| Crystal | Space group | System | Method | Remark | Result |
|---|---|---|---|---|---|
| O-vacancy defect in a-InGaZnO<sub>4</sub> cooled at 270 K ps⁻¹ | - | per-site values, averaged | r2SCAN + transition-state theory | a learned potential made the glass; not checked against measurements | lg(k/s⁻¹) of lowest-barrier vacancy hopping at 100 °C in charge state +2 3.5; lg(k/s⁻¹) of lowest-barrier vacancy hopping at 250 °C in charge state +2 6.2; lg(k/s⁻¹) of lowest-barrier vacancy hopping at 400 °C in charge state +2 7.6 |
| Q³ α-cristobalite SiO<sub>2</sub>(101) surface (4.9 SiOH nm⁻²) | - | band of the umbrella of CH3 bonded to C (2 modes per cell) at the reacting site after the step O-H* + Hf(MeCp)2Me(OMe) → O-Hf(MeCp)2(OMe)* + CH4, in-plane cell area of 1.6 nm² | PBEsol | such values missed their lab check in r2SCAN+rVV10; the product may have lower forms | intensity-weighted band centre (harmonic) 1348 cm⁻¹ |
| surface reaction CCCHO_ads → CCCO_ads + H_ads on single-crystal Cu(111) | - | - | harmonic transition-state theory on optB88-vdW//rev-vdW-DF2 | the same calculation in rev-vdW-DF2 missed its lab check on barriers | log₁₀ of the forward rate constant k<sub>f</sub> (s⁻¹) at 200 °C 2.4; log₁₀ of the forward rate constant k<sub>f</sub> (s⁻¹) at 300 °C 4.3; log₁₀ of the forward rate constant k<sub>f</sub> (s⁻¹) at 400 °C 5.6; log10 of the reverse rate constant in s⁻¹ at 300 °C, per site at unit coverages 5.7 |
| beta-gallium sesquioxide | - | carbon-zinc pair (C<sub>O</sub>–Zn<sub>Ga</sub>), charge +3, at a 4-fold site of Ga and a 3-fold site of O, C1 symmetry, atom: the defect's C, with 3 O as neighbours | r2SCAN | - | largest eigenvalue of the on-site force-constant matrix (all other atoms held fixed) 74.9 eV/Å²; on-site IFC (intermediate axis, other atoms fixed) 61.9 eV/Å²; on-site force constant along the softest direction (all other atoms fixed) 21.2 eV/Å² |
| rock-salt GaN co-doped with 25 at.% Ca and 25 at.% Zr (cation basis) | - | relaxed lattice parameters and positions (zero stress), one Ga<sub>24</sub>Ca<sub>12</sub>Zr<sub>12</sub>N<sub>48</sub> SQS, no configurational averaging | r2SCAN | the same calculation in r2SCAN+rVV10 missed its lab check | ΔE relative to wurtzite 173.7 meV per formula unit |
| polar orthorhombic (Pca21) ZrO<sub>2</sub> with Ti on 12.5% of the cation sites | - | (111) layer strained biaxially by +2%, random alloy modelled by a single Zr<sub>28</sub>Ti<sub>4</sub>O<sub>64</sub> SQS, no domain walls, long axis as 1 and polarization direction as 3, fluorite taken as the nonpolar reference | r2SCAN+rVV10 | not checked against measurements; the polar phase is strongly distorted | stiffness tensor element c<sub>44</sub> 73 GPa; stiffness tensor element c<sub>55</sub> 28 GPa; stiffness tensor element c<sub>66</sub> 82 GPa |
| RhAl | Pm-3m | free-standing 1.8 nm thick (111) film, 21 atomic layers, both faces Al-terminated | RPBE on rescaled r2SCAN geometries | this method missed its lab check on elements' work functions | work function Φ 4.47 eV |
| amorphous In2O3 | - | In atom (bonded to 5 O; 2.88 Å from the defect) at interstitial H (charge -1; as a hydroxyl; nearest metals In at 2.6 Å, In at 2.6 Å, In at 2.8 Å, In at 2.9 Å and In at 3.0 Å) | HSE06 on r2SCAN geometries | such values missed their lab check, which had only other elements; a learned potential made the glass; it may ionize in a larger cell; metals trap two of the electrons, and in HSE06 such forms are almost never as stable as charge +1; includes a lasting rearrangement of the glass | ¹¹⁵In nuclear quadrupole coupling constant (C_Q) -364 MHz |